Relaxed structures from a DFT study of these cases:
- an O vacancy with added 2 H near the interface of orthorhombic Hf0.5Zr0.5O2(100) on amorphous SiO2
- an O vacancy near the interface of orthorhombic Hf0.5Zr0.5O2(100) on amorphous SiO2

They can include metastable forms and reference structures, such as a clean host or a free molecule. Learned potentials proposed many of the starting structures, and made any amorphous part.

A periodic cell (H2Hf25O173Si37Zr25, charge -1, net moment 1 μB), relaxed in HSE06:
262
Lattice="11.3069 0 0 0.0483 11.343 0 0 0 25.8547" pbc="T T T"
O 9.688 7.97 0.026
O 11.209 10.233 0.053
O 6.748 1.04 0.162
O 2.888 5.99 0.153
O 4.953 7.633 0.237
O 9.316 1.854 0.253
O 0.351 6.774 0.321
O 7.266 8.836 0.255
O 4.912 4.128 0.387
O 2.455 10.916 0.387
Zr 9.114 4.105 0.944
Zr 2.405 1.817 0.967
Hf 1.099 4.968 0.973
Hf 3.557 9.291 1.09
Zr 11.289 8.578 1.218
Hf 5.908 2.766 1.349
Zr 4.644 5.821 1.305
Zr 6.832 10.675 1.296
Hf 10.454 0.585 1.44
Hf 8.221 7.381 1.405
O 8.788 10.733 1.747
O 4.236 1.606 1.788
O 10.908 3.688 1.832
O 6.586 6.193 1.862
O 1.854 8.447 1.891
O 7.678 3.307 2.407
O 2.006 3.383 2.438
O 5.309 10.072 2.413
O 0.923 1.07 2.462
O 3.172 5.567 2.635
O 8.88 5.592 2.575
O 9.896 7.912 2.567
O 6.465 1.005 2.739
O 4.144 7.896 2.663
O 11.016 10.216 2.697
O 0.691 6.134 2.923
O 7.478 8.685 2.948
O 5.277 4.047 2.973
O 3.007 10.728 3.031
O 9.78 1.616 3.09
Zr 4.587 0.495 3.629
Zr 0.243 2.829 3.621
Zr 7.052 5.099 3.646
Zr 2.411 7.314 3.628
Zr 9.261 9.672 3.74
Hf 7.942 1.79 4.02
Hf 3.414 4.066 4.008
Hf 10.295 6.281 4.02
Hf 5.643 8.574 3.969
Hf 1.248 10.862 3.998
O 3.512 1.982 4.465
O 10.333 4.224 4.503
O 5.829 6.521 4.457
O 1.246 8.782 4.5
O 8.098 11.083 4.528
O 0.5 1.266 5.034
O 7.286 3.534 5.022
O 5.056 10.326 5.032
O 2.752 5.801 5.101
O 9.563 8.072 5.053
O 1.67 3.537 5.205
O 8.469 5.798 5.207
O 6.188 1.264 5.331
O 3.943 8.066 5.257
O 10.711 10.356 5.285
O 6.968 8.806 5.649
O 9.171 2.001 5.735
O 4.679 4.253 5.685
O 0.191 6.522 5.693
O 2.47 11.079 5.713
Zr 2.286 1.795 6.294
Zr 9.096 4.057 6.293
Zr 4.567 6.335 6.284
Zr 0.065 8.607 6.295
Zr 6.842 10.855 6.292
Hf 10.353 0.61 6.637
Hf 5.816 2.862 6.64
Hf 8.118 7.399 6.596
Hf 3.63 9.665 6.624
Hf 1.36 5.124 6.651
O 10.936 3.988 7.142
O 6.414 6.222 7.091
O 1.915 8.543 7.121
O 4.112 1.721 7.187
O 8.658 10.831 7.195
O 0.817 1.121 7.612
O 9.884 7.931 7.633
O 7.588 3.414 7.65
O 3.139 5.656 7.666
O 5.39 10.222 7.66
O 8.756 5.663 7.831
O 4.261 7.968 7.85
O 11.018 10.207 7.849
O 1.989 3.389 7.889
O 6.484 1.138 7.967
O 0.746 6.254 8.32
O 7.505 8.559 8.277
O 9.74 1.789 8.383
O 5.222 3.94 8.388
O 3.05 10.812 8.376
Zr 0.159 2.898 8.94
Zr 6.928 5.203 8.911
Zr 2.501 7.403 8.888
Zr 9.211 9.674 8.891
Zr 4.696 0.633 8.999
Hf 10.213 6.308 9.225
Hf 1.215 10.833 9.202
Hf 7.879 1.907 9.252
Hf 5.687 8.701 9.28
Hf 3.421 4.017 9.351
O 1.252 8.767 9.649
O 5.7 6.618 9.664
O 10.27 4.303 9.804
O 3.5 1.968 10.007
O 8.421 11.342 9.972
O 0.513 1.214 10.144
O 2.754 5.798 10.24
O 9.62 8.076 10.208
O 7.322 3.636 10.305
O 5.134 10.453 10.268
O 8.324 5.958 10.398
O 10.719 10.273 10.367
O 1.553 3.534 10.512
O 3.885 8.203 10.515
O 6.209 1.411 10.6
O 7.114 9.028 10.825
H 9.227 2.19 11.009
O 4.701 4.322 11.027
O 0.099 6.514 10.993
O 2.224 10.905 11.124
Zr 4.438 6.428 11.44
Zr 0.166 8.576 11.432
Hf 10.014 0.354 11.592
Zr 2.087 1.673 11.596
Zr 8.913 4.277 11.614
Zr 6.744 10.972 11.686
Hf 8.242 7.575 11.792
Hf 1.243 5.138 11.927
Hf 5.951 3.075 12.117
O 6.364 6.488 12.158
O 1.842 8.325 12.32
Hf 3.342 9.607 12.324
O 10.824 4.016 12.495
O 0.168 1.501 12.594
O 8.46 11.238 12.563
O 2.994 5.905 12.815
O 3.471 0.973 12.94
O 9.896 8.214 12.855
O 10.946 10.364 12.926
O 2.105 3.336 12.996
O 8.745 5.943 13.05
O 6.11 1.297 13.117
O 4.588 7.859 13.139
O 5.192 10.44 13.094
O 7.35 4.008 13.299
Si 10.802 2.705 13.431
O 7.261 8.48 13.398
H 9.349 2.366 13.496
Si 6.09 7.422 13.525
O 4.639 3.437 13.599
Si 4.805 0.564 13.767
O 0.791 5.878 13.781
Si 10.335 9.304 13.993
Si 3.168 3.526 14.239
Si 7.754 5.34 14.194
O 2.72 9.906 14.21
Si 2.27 6.147 14.317
O 6.487 6.29 14.653
O 0.306 8.774 14.81
O 0.08 2.776 14.902
O 2.913 4.888 15.095
O 9.2 9.599 15.114
O 2.518 7.462 15.204
Si 1.877 8.955 15.183
O 4.794 0.728 15.394
O 2.895 2.398 15.394
O 8.627 5.09 15.534
O 0.428 0.344 16.016
Si 11.219 1.855 16.205
Si 4.114 1.907 16.314
O 9.626 1.736 16.518
O 5.096 3.195 16.537
O 9.561 7.393 16.506
Si 9.228 8.978 16.621
O 1.772 9.551 16.713
Si 9.417 5.808 16.759
O 10.8 5.012 17.046
Si 0.563 10.526 17.158
O 7.534 3.069 17.338
O 0.64 2.674 17.389
O 7.796 9.168 17.416
O 10.443 9.752 17.381
O 3.667 1.471 17.828
Si 8.781 2.194 17.811
Si 6.073 3.582 17.756
Si 11.116 3.842 18.136
O 6.139 5.155 18.169
O 8.675 5.602 18.166
O 0.801 -0.001 18.532
O 8.231 0.9 18.593
O 9.777 3.107 18.714
Si 7.085 8.938 18.881
O 5.58 2.74 19.046
Si 7.358 5.831 19.029
O 5.471 9.071 19.173
Si 4.24 1.875 19.303
O 7.319 7.408 19.297
O 0.669 4.381 19.359
O 1.329 6.918 19.713
O 7.786 9.996 19.884
Si 8.479 0.082 19.956
Si 0.325 10.944 20.004
O 4.644 0.538 20.094
O 0.575 9.369 20.072
O 10.08 11.213 20.194
O 3.307 2.691 20.369
Si 1.185 5.462 20.399
O 3.105 8.757 20.44
O 7.476 5.104 20.458
Si 1.575 8.252 20.594
Si 4.713 8.819 20.606
O 2.643 5.104 20.956
O 1.014 0.423 21.16
O 7.963 0.967 21.183
O 5.093 4.362 21.239
Si 3.579 3.904 21.441
O 5.211 7.473 21.36
Si 4.683 0.191 21.678
Si 6.592 4.641 21.722
O 0.193 5.556 21.677
O 5.104 9.975 21.673
O 1.078 7.967 22.113
O 7.248 3.291 22.291
O 3.277 0.418 22.383
Si 7.242 1.691 22.399
O 5.742 1.108 22.478
Si 1.706 0.638 22.586
Si 0.463 6.648 22.849
O 6.503 5.796 22.853
Si 5.468 7.044 22.903
O 3.366 3.643 23.031
O 1.394 2.112 23.174
O 4.093 6.692 23.651
O 10.41 6.78 23.701
O 1.248 10.901 23.692
O 8.066 1.374 23.761
O 6.164 8.242 23.759
O 1.627 6.231 23.864
Si 2.506 2.835 24.151
Si 2.841 6.948 24.679
O 3.307 1.724 24.983
O 2.681 8.471 25.18
Si 7.932 1.877 25.271
Si 10.2 6.434 25.289
Si 5.878 8.672 25.272
Si 1.148 11.075 25.28
O 1.869 3.566 25.504
O 10.691 4.794 25.537
O 7.452 3.38 25.629
O 5.209 10.093 25.663
O 0.591 1.197 25.792
O 8.649 5.883 25.823

A periodic cell (H2Hf25O173Si37Zr25, charge -2), relaxed in HSE06:
262
Lattice="11.3069 0 0 0.0483 11.343 0 0 0 25.8547" pbc="T T T"
O 9.703 7.943 0.027
O 2.899 5.971 0.125
O 11.225 10.203 0.057
O 6.766 1.013 0.169
O 9.333 1.829 0.245
O 4.965 7.615 0.229
O 7.282 8.817 0.246
O 0.376 6.759 0.305
O 4.923 4.106 0.383
O 2.469 10.899 0.386
Zr 2.413 1.795 0.979
Zr 9.136 4.082 0.951
Hf 1.123 4.964 1.008
Hf 3.57 9.278 1.106
Zr 11.303 8.55 1.227
Zr 4.652 5.803 1.299
Zr 6.85 10.649 1.313
Hf 10.468 0.561 1.447
Hf 5.917 2.746 1.352
Hf 8.231 7.355 1.403
O 8.804 10.714 1.746
O 4.247 1.584 1.789
O 10.931 3.666 1.836
O 6.6 6.164 1.85
O 1.87 8.425 1.889
O 7.691 3.28 2.402
O 5.319 10.046 2.424
O 0.94 1.038 2.462
O 2.021 3.346 2.454
O 3.16 5.534 2.604
O 8.898 5.566 2.567
O 9.904 7.886 2.566
O 6.473 0.978 2.741
O 4.159 7.862 2.655
O 11.029 10.192 2.702
O 0.7 6.118 2.907
O 7.488 8.672 2.929
O 5.288 4.029 2.965
O 3.023 10.7 3.03
O 9.795 1.595 3.081
Zr 4.603 0.469 3.643
Zr 0.262 2.796 3.635
Zr 7.074 5.07 3.646
Zr 2.431 7.298 3.641
Zr 9.278 9.645 3.748
Hf 7.957 1.764 4.024
Hf 3.432 4.039 4.007
Hf 10.314 6.254 4.029
Hf 5.657 8.553 3.977
Hf 1.263 10.834 4.013
O 5.849 6.498 4.438
O 3.541 1.957 4.475
O 10.362 4.199 4.498
O 1.264 8.76 4.496
O 8.113 11.056 4.526
O 0.522 1.238 5.038
O 7.302 3.505 5.01
O 9.584 8.043 5.045
O 2.783 5.774 5.079
O 5.071 10.306 5.052
O 1.697 3.509 5.207
O 8.496 5.758 5.191
O 3.955 8.049 5.244
O 6.21 1.235 5.339
O 10.729 10.325 5.292
O 6.992 8.784 5.621
O 9.198 1.967 5.709
O 4.695 4.218 5.682
O 0.229 6.503 5.678
O 2.495 11.056 5.717
Zr 2.318 1.773 6.318
Zr 9.118 4.011 6.298
Zr 4.599 6.313 6.278
Zr 0.074 8.588 6.322
Zr 6.865 10.83 6.304
Hf 1.395 5.101 6.65
Hf 8.147 7.368 6.581
Hf 3.653 9.655 6.649
Hf 10.37 0.581 6.663
Hf 5.822 2.828 6.66
O 10.968 3.987 7.13
O 6.446 6.174 7.058
O 1.94 8.531 7.121
O 4.132 1.684 7.227
O 8.668 10.8 7.204
O 0.851 1.088 7.612
O 7.6 3.387 7.63
O 3.172 5.644 7.647
O 9.907 7.892 7.613
O 5.424 10.202 7.708
O 8.789 5.629 7.81
O 4.314 7.939 7.806
O 2.019 3.37 7.89
O 11.017 10.188 7.875
O 6.505 1.107 7.976
O 7.512 8.506 8.205
O 9.758 1.821 8.306
O 0.785 6.221 8.312
O 5.25 3.919 8.395
O 3.083 10.763 8.414
Zr 0.166 2.887 8.937
Zr 6.986 5.181 8.903
Zr 2.548 7.381 8.877
Zr 9.152 9.654 8.957
Zr 4.764 0.587 9.091
Hf 10.255 6.254 9.21
Hf 1.225 10.803 9.214
Hf 7.901 1.882 9.267
Hf 5.71 8.673 9.264
Hf 3.464 3.963 9.374
O 5.776 6.604 9.639
O 1.29 8.739 9.653
O 10.271 4.272 9.801
O 8.537 0.057 9.938
O 3.537 1.942 10.037
O 0.511 1.202 10.126
O 2.797 5.756 10.231
O 9.705 8.028 10.163
O 7.37 3.635 10.272
O 8.394 5.928 10.398
O 3.909 8.124 10.404
O 10.754 10.241 10.422
O 5.167 10.37 10.392
O 1.581 3.512 10.5
O 6.228 1.346 10.592
O 7.362 9.101 10.604
H 9.39 2.236 10.834
O 0.161 6.507 10.979
O 4.762 4.322 11.05
O 2.199 10.917 11.137
Zr 4.462 6.426 11.409
Zr 0.218 8.554 11.427
Hf 10.04 0.396 11.599
Zr 2.046 1.68 11.614
Zr 8.904 4.072 11.712
Hf 8.318 7.559 11.671
Hf 1.301 5.13 11.922
Zr 6.743 10.771 11.903
Hf 6.012 3 12.12
O 6.402 6.687 12.096
H 7.933 2.508 12.154
O 10.909 4.088 12.406
O 1.879 8.384 12.363
Hf 3.292 9.754 12.479
O 0.183 1.562 12.574
O 8.475 11.241 12.556
O 3.062 5.952 12.823
O 9.88 8.263 12.813
O 3.415 0.837 12.973
O 2.177 3.356 12.972
O 8.797 5.964 13.009
O 10.95 10.424 12.99
O 6.106 1.232 13.145
O 4.565 7.981 13.072
O 7.181 8.821 13.104
Si 10.566 2.745 13.309
O 7.162 4.239 13.302
O 5.161 10.433 13.314
Si 6.103 7.676 13.402
O 4.65 3.255 13.651
Si 4.777 0.616 13.845
O 0.848 5.894 13.775
Si 10.305 9.332 13.98
Si 7.733 5.511 14.148
Si 3.188 3.52 14.245
Si 2.318 6.172 14.315
O 2.622 9.954 14.335
O 6.614 6.659 14.583
O 11.226 2.788 14.792
O 0.232 8.739 14.832
O 2.995 4.915 15.073
O 9.127 9.578 15.083
O 2.496 7.479 15.245
Si 1.788 8.944 15.25
O 2.828 2.438 15.431
O 4.755 0.794 15.469
O 8.519 5.198 15.536
O 0.362 0.374 15.992
Si 11.132 1.894 16.105
Si 4.043 1.964 16.363
O 9.552 1.749 16.494
O 5.022 3.255 16.598
O 9.518 7.44 16.562
Si 9.153 9.017 16.611
Si 9.354 5.852 16.761
O 1.642 9.55 16.776
O 10.742 5.055 17.014
Si 0.462 10.587 17.159
O 0.579 2.72 17.279
O 7.484 3.083 17.371
O 7.71 9.196 17.394
O 10.327 9.839 17.377
Si 8.751 2.212 17.805
Si 6.031 3.608 17.794
O 3.603 1.515 17.876
Si 11.086 3.869 18.076
O 6.099 5.181 18.208
O 8.639 5.609 18.179
O 0.685 0.076 18.532
O 8.241 0.914 18.607
O 9.762 3.13 18.687
Si 7.035 8.955 18.87
Si 7.332 5.853 19.05
O 5.549 2.76 19.086
O 5.423 9.069 19.172
Si 4.211 1.892 19.34
O 0.662 4.396 19.297
O 7.301 7.433 19.299
O 1.308 6.925 19.692
O 7.731 10.016 19.871
Si 8.449 0.086 19.966
O 0.594 9.396 20.016
Si 0.282 10.962 20.009
O 4.629 0.544 20.106
O 10.035 11.167 20.266
O 3.286 2.689 20.423
Si 1.165 5.46 20.364
O 7.455 5.123 20.478
O 3.086 8.737 20.471
Si 1.546 8.257 20.577
Si 4.693 8.813 20.617
O 2.621 5.107 20.937
O 0.985 0.43 21.168
O 7.919 0.979 21.18
O 5.067 4.386 21.269
O 5.22 7.474 21.359
Si 3.553 3.923 21.468
O 0.178 5.549 21.648
Si 4.665 0.189 21.688
Si 6.574 4.65 21.74
O 5.09 9.974 21.677
O 1 7.98 22.08
O 7.221 3.293 22.3
O 3.254 0.406 22.38
Si 7.217 1.693 22.412
O 5.717 1.107 22.498
Si 1.686 0.636 22.593
Si 0.443 6.641 22.827
O 6.505 5.804 22.872
Si 5.471 7.053 22.907
O 3.332 3.67 23.055
O 1.384 2.11 23.184
O 4.092 6.698 23.637
O 10.401 6.743 23.695
O 1.24 10.889 23.693
O 8.059 1.369 23.758
O 1.632 6.252 23.822
O 6.164 8.255 23.754
Si 2.495 2.828 24.17
Si 2.839 6.946 24.67
O 3.307 1.71 24.977
O 2.689 8.466 25.178
Si 7.942 1.856 25.279
Si 10.215 6.407 25.292
Si 5.888 8.664 25.278
Si 1.159 11.052 25.286
O 1.872 3.547 25.53
O 10.712 4.777 25.55
O 7.464 3.357 25.633
O 5.221 10.081 25.678
O 0.6 1.173 25.794
O 8.663 5.855 25.819

A periodic cell (H2Hf25O173Si37Zr25, charge +3, net moment 1 μB), relaxed in HSE06:
262
Lattice="11.3069 0 0 0.0483 11.343 0 0 0 25.8547" pbc="T T T"
O 9.672 7.891 0.003
O 2.854 5.93 0.148
O 11.2 10.183 0.063
O 6.75 0.961 0.207
O 4.946 7.585 0.217
O 9.31 1.779 0.286
O 0.322 6.681 0.315
O 7.258 8.76 0.253
O 2.447 10.848 0.378
O 4.884 4.018 0.456
Zr 2.43 1.739 0.936
Zr 9.123 4.008 0.929
Hf 1.078 4.873 0.925
Hf 3.544 9.209 1.031
Zr 4.64 5.771 1.24
Zr 11.286 8.498 1.171
Zr 6.84 10.585 1.291
Hf 10.468 0.505 1.438
Hf 5.929 2.669 1.381
Hf 8.219 7.292 1.371
O 4.254 1.496 1.804
O 8.801 10.64 1.772
O 10.919 3.606 1.853
O 6.579 6.093 1.875
O 1.845 8.37 1.899
O 5.332 10.002 2.438
O 0.939 0.978 2.476
O 7.712 3.217 2.453
O 2.037 3.298 2.467
O 9.906 7.816 2.533
O 8.892 5.497 2.569
O 4.16 7.828 2.638
O 3.269 5.48 2.66
O 11.025 10.122 2.725
O 6.501 0.917 2.792
O 0.735 6.034 2.926
O 7.491 8.599 2.949
O 9.81 1.527 3.13
O 5.332 3.871 3.069
O 3.022 10.637 3.055
Zr 4.596 0.407 3.6
Zr 0.282 2.727 3.602
Zr 7.064 4.993 3.623
Zr 2.434 7.219 3.567
Zr 9.253 9.572 3.693
Hf 5.64 8.499 3.939
Hf 7.979 1.71 4.036
Hf 3.458 3.955 3.996
Hf 10.314 6.176 3.957
Hf 1.267 10.763 3.98
O 3.532 1.873 4.503
O 10.373 4.133 4.538
O 5.851 6.441 4.471
O 1.28 8.671 4.513
O 8.175 11.011 4.58
O 9.608 7.962 5.01
O 0.526 1.153 5.05
O 7.342 3.451 5.103
O 2.787 5.707 5.107
O 5.08 10.256 5.059
O 1.706 3.432 5.244
O 8.489 5.707 5.178
O 3.965 7.994 5.262
O 6.254 1.19 5.406
O 10.759 10.221 5.369
O 7.008 8.743 5.62
O 4.712 4.148 5.742
O 0.204 6.412 5.701
O 2.483 10.992 5.744
O 9.226 1.919 5.818
Zr 4.62 6.24 6.222
Zr 0.12 8.446 6.237
Zr 2.35 1.683 6.283
Zr 9.14 3.982 6.26
Zr 6.88 10.769 6.263
Hf 8.159 7.318 6.491
Hf 10.41 0.479 6.586
Hf 1.427 5.031 6.6
Hf 3.677 9.606 6.603
Hf 5.896 2.776 6.683
O 6.463 6.123 7.081
O 4.169 1.653 7.232
O 10.976 3.898 7.201
O 1.932 8.517 7.153
O 8.64 10.774 7.259
O 0.824 1.097 7.642
O 9.888 7.914 7.599
O 3.197 5.594 7.677
O 5.436 10.166 7.72
O 7.684 3.348 7.804
O 8.838 5.615 7.784
O 4.317 7.914 7.842
O 2.055 3.356 7.922
O 6.512 1.1 8.121
O 10.916 10.277 8.124
O 7.488 8.404 8.204
O 0.818 6.223 8.3
O 5.33 3.917 8.439
O 3.08 10.731 8.414
O 9.748 1.7 8.498
Zr 7.007 5.188 8.85
Zr 2.557 7.378 8.827
Zr 0.292 2.892 8.913
Zr 9.017 9.59 8.918
Zr 4.737 0.532 9.031
H 9.922 0.898 9.008
Hf 10.279 6.348 9.08
Hf 5.704 8.647 9.245
Hf 3.528 4.017 9.275
Hf 1.23 10.757 9.256
Hf 7.771 1.957 9.512
O 5.739 6.552 9.676
O 1.326 8.714 9.705
O 10.364 4.305 9.823
O 3.564 1.975 9.915
O 9.812 8.104 10.147
O 8.636 0.03 10.155
O 0.518 1.216 10.178
O 2.784 5.779 10.231
O 8.483 5.983 10.333
O 5.22 10.35 10.414
O 7.284 3.756 10.503
O 3.963 8.131 10.501
O 7.454 9.12 10.549
O 1.665 3.491 10.565
O 6.195 1.414 10.733
O 11.116 10.321 10.906
O 0.084 6.44 10.995
O 4.648 4.296 11.101
O 2.525 11.007 11.092
O 9.141 2.302 11.254
Zr 4.528 6.377 11.431
Zr 2.337 1.597 11.511
Zr 9.085 4.344 11.504
Zr 0.293 8.464 11.498
Hf 10.182 0.62 11.594
Hf 8.358 7.63 11.631
Hf 1.35 5.141 11.711
Zr 6.865 10.831 11.842
O 6.489 6.646 12.07
Hf 3.585 9.591 12.207
Hf 5.914 3.089 12.255
O 2.002 8.377 12.318
O 10.951 4.01 12.494
O 0.471 1.497 12.717
O 2.901 6 12.783
O 9.858 8.472 12.755
O 3.816 1.468 12.855
O 8.935 5.991 12.956
O 7.243 8.786 13.099
O 9.371 10.976 13.094
O 7.451 4.096 13.227
O 4.663 7.875 13.151
O 5.176 10.606 13.171
O 6.331 1.39 13.337
O 1.953 3.524 13.287
Si 0.39 2.935 13.444
Si 6.224 7.588 13.425
O 4.638 3.809 13.713
O 0.718 6.101 13.689
Si 4.92 0.737 13.849
Si 9.902 9.654 13.905
O 2.751 10.226 13.961
Si 7.912 5.418 14.124
H 11.206 6.062 14.189
Si 2.256 6.441 14.247
O 0.203 9.572 14.179
Si 3.219 3.823 14.444
O 6.753 6.521 14.54
O 11.065 2.87 14.866
Si 1.717 9.399 14.853
O 2.22 7.836 14.968
O 2.822 5.238 15.154
O 8.981 9.46 15.188
O 4.7 0.905 15.442
O 2.857 2.65 15.488
O 8.737 5.151 15.475
O 0.148 0.457 15.947
Si 10.943 1.948 16.194
Si 4.044 2.05 16.423
O 1.583 9.769 16.422
O 9.378 1.868 16.528
O 9.654 7.388 16.536
O 4.991 3.36 16.634
Si 9.154 8.922 16.714
Si 9.387 5.825 16.826
O 10.758 5.037 17.138
Si 0.413 10.653 17.091
O 0.488 2.686 17.335
O 10.354 9.802 17.342
O 7.42 3.229 17.441
O 7.743 9.034 17.511
O 3.575 1.541 17.881
Si 8.627 2.292 17.896
Si 5.96 3.711 17.887
O 8.532 5.665 18.146
Si 11.057 3.834 18.204
O 6.013 5.273 18.324
O 0.757 0.028 18.475
O 8.092 0.974 18.633
O 9.696 3.147 18.774
Si 7.034 8.902 18.996
O 5.489 2.78 19.109
Si 7.303 5.867 19.153
O 5.412 8.979 19.19
Si 4.173 1.884 19.375
O 0.706 4.294 19.376
O 7.355 7.42 19.529
O 1.257 6.867 19.685
O 7.688 10.053 19.91
Si 8.422 0.114 19.961
O 0.53 9.347 19.975
Si 0.279 10.923 19.95
O 4.608 0.523 20.097
O 10.031 11.206 20.071
O 3.241 2.673 20.447
Si 1.179 5.419 20.401
O 3.027 8.704 20.431
O 7.476 5.017 20.504
Si 1.49 8.215 20.553
Si 4.629 8.749 20.615
O 2.645 5.12 20.972
O 0.963 0.362 21.139
O 8.006 0.988 21.226
O 5.077 4.324 21.297
O 5.125 7.403 21.368
Si 3.552 3.906 21.483
Si 4.652 0.136 21.676
O 0.169 5.487 21.664
O 5.035 9.914 21.663
Si 6.58 4.588 21.78
O 0.964 7.94 22.068
O 3.244 0.382 22.375
Si 7.221 1.642 22.436
O 7.207 3.245 22.39
O 5.735 1.023 22.48
Si 1.669 0.58 22.558
Si 0.407 6.603 22.813
O 6.496 5.772 22.881
Si 5.438 6.997 22.899
O 3.32 3.642 23.069
O 1.365 2.047 23.175
O 4.081 6.631 23.682
O 10.362 6.688 23.684
O 6.134 8.216 23.733
O 1.224 10.842 23.679
O 8.044 1.289 23.795
O 1.582 6.214 23.838
Si 2.481 2.768 24.134
Si 2.803 6.884 24.658
O 3.299 1.663 24.974
O 2.642 8.405 25.191
Si 5.877 8.624 25.246
Si 7.925 1.794 25.292
Si 10.175 6.347 25.262
Si 1.139 11.018 25.26
O 1.856 3.483 25.51
O 10.676 4.698 25.528
O 7.439 3.293 25.677
O 5.21 10.037 25.68
O 0.592 1.134 25.809
O 8.638 5.792 25.825
